First-principles data

HfCrP in Pnma by LDA -> magnetic moment per atom 0.25 μB/atom
B2Ba2Pt7Sr in C2/m, neutral missing B atom, 36-atom supercell, elemental reference states by BEEF-vdW (remark: doubtful: it includes the strain energy of another functional's geometry) -> defect formation enthalpy ΔHf 0.82 eV
NbPt2ScSn2(100) slab in Pmn2_1, 4.4 Å thick film by r²SCAN -> surface energy γ 1.66 J/m2
AuCu2La in Cmcm by GGA-PBEsol -> bulk modulus 86 GPa
AlGa2HfNiRu2Ti2 in Amm2 by rSCAN -> N(E) within ~0.4 eV of EF 0.585 states/eV per atom
TiMo3S7Te in P3m1, neutral Mo-on-S antisite (site 6 of 7), 36-atom cell by r2SCAN+rVV10 -> N(E) within ~0.4 eV of EF 0.284 states/eV per atom, spin polarization near EF 45.41 %, total spin magnetic moment of the cell 3.995 μ_B, highest spin moment of any atom 1.935 μ_B
PdPt2Sn6(10-10) slab in P-3m1, 11.8 Å thick film by HSE -> N(E) within ~0.2 eV of EF 0.391 states/eV per atom
alpha-iron disilicide, Si-site Be, on 1 of 16 sublattice sites by SCAN -> N(E) within ~0.4 eV of EF 0.210 states/eV per atom
AgCl6CoRb2 in Fm-3m, Co-site Zn, on 1 of 4 sublattice sites by HSE -> total spin magnetic moment of the cell 3 μ_B, highest spin moment of any atom 1.690 μ_B
Ga2NiRhSr(100) slab in I-4m2, 4.1 Å thick film by vdW-DF3-opt2 (remark: doubtful: it includes the strain energy of another functional's geometry) -> surface energy γ 1.23 J/m2
Co2Si2Zr in I4/mmm, Co-site Ga, on 1 of 10 sublattice sites by r²SCAN -> cell parameter a 3.727 angstrom, unit cell dimension c 9.720 angstrom, average of the 4 shortest interatomic distances from the doping site 2.376 angstrom, ΔV/V (per-atom volumes) 1.668 %
CoFeGaZr in F-43m by BEEF-vdW -> N(E) within ~0.4 eV of EF 0.513 states/eV per atom
Cs2AgCl7 in I4/mmm, (010) surface, 3.8 Å film by PBEsol+D3(BJ) -> ionization potential 5.98 eV
IrMg4Zn in I4/m, Ir-site Rh, on 1 of 10 sublattice sites by optB88-vdW (remark: doubtful: it includes the strain energy of another functional's geometry) -> energy of substitution 0.25 eV
ordered Cd0.5Hg0.5Se0.25Te0.75 in Amm2 by HSE -> calculated maximum bandgap in the neighbourhood of the Fermi energy 0.458 eV, calculated E_gap (HOMO-LUMO) 0.458 eV
Co2Ge2NbV in Pm, Co-site Ni (site 1 of 8), on 1 of 16 sublattice sites by MACE-MPA-0+D3(BJ) (machine-learned potential) -> energy of substitution 0.26 eV
Al3As2Sb(010) slab in Pmn2_1, 12.4 Å thick film by r2SCAN+rVV10 -> electron affinity (EA) 4.30 eV
HfSe8TaZr2 in C2/m, neutral missing Se atom (site 2 of 4), supercell of 24 atoms by r2SCAN+D3(BJ) -> N(E) within ~0.4 eV of EF 0.466 states/eV per atom
NiCu2In in P4/mmm, Sn substituting for In, 1 in 8 by HSE -> energy of substitution -0.15 eV
AuLa2Si2Zn(11-20) slab in P-6m2, 8.5 Å thick film by HSEsol -> calculated band-gap energy 0.00 eV
CoGaRuV in P4mm by r²SCAN (remark: doubtful: it includes the strain energy of another functional's geometry) -> formation energy per atom -0.35 eV atom⁻¹
SrAs2F8 in C2/m by SevenNet-l3i5+D3(BJ) (machine-learned potential) -> volume 14.7 Å³ per atom
Ni6SiV in P4/mmm by LDA (remark: doubtful: the average over energy may be far from the value at the Fermi level itself, and can even change the other way) -> N(E) within ~0.4 eV of EF 0.805 states/eV per atom
Al4Co2CuNi in P4mm, Ni-site Pd, on 1 of 4 sublattice sites by r²SCAN -> cell parameter a 2.880 angstrom, unit cell dimension c 11.57 angstrom, average of the 8 shortest interatomic distances from the doping site 2.556 angstrom, ΔV/V (per-atom volumes) 1.479 %